Simulation summary

Task: estimate the r2SCAN+rVV10 result for PaCl₃ [Cmcm].
Answer: m_h* (∥ c) 19 m_e and a-axis hole effective mass 32 m_e

Task: estimate the r2SCAN+rVV10 result for C₁₂H₈CuI₂N₂O₄ [P2₁/c].
Answer: m_e* at 16° from the (100) plane normal 23 m_e

Task: estimate the r2SCAN+rVV10 result for SrMg₃Br₈ [R3̄m].
Answer: energy separation between the two highest valence bands 0.13 eV

Task: estimate the r2SCAN+rVV10 result for CrV₂Se₆ [C2/m].
Answer: N(E_F) 0.35 per eV per atom